Computed values

When NbWS4 [P2/m] is calculated with RPA@r2SCAN (remark: doubtful: the cell and its end members may not have kept one structure), the mixing energy relative to NbS2 and WS2 in the P-3m1 structure is 3.764 meV per atom.

We ran r2SCAN on S3 Se1 Te1 Zn5 [R3m] (+1.5% (10-10) biaxial strain) and found that its strain perpendicular to the (10-10) plane is -1.135 %.